DFT results

CaMgNi2In4 (Amm2), Cd substituting for Ca, 1 in 4 by GGA-PBEsol -> electronic density of states near the Fermi level (within about 0.4 eV) 0.434 states/eV per atom
Co₂MnGe (Fm3̄m, cubic), germanium-site tantalum (TaGe), 25% Ta doping by HSE12 -> electronic density of states near the Fermi level (within about 0.4 eV) 0.304 states/eV per atom, spin polarization near the Fermi level -23.67 %, net μ_spin per cell 27.74 μB, largest single-site spin moment (m_max) 4.016 μB
Nb₂CSe₂, two-dimensional crystal by r2SCAN+SOC -> electronic density of states near the Fermi level (within about 0.4 eV) 0.235 states/eV per atom
Hf₂ScSi₂ (P4/mbm, tetragonal), silicon-site arsenic (AsSi), site fraction 1/12 by SCAN+rVV10 -> electronic density of states near the Fermi level (within about 0.4 eV) 0.737 states/eV per atom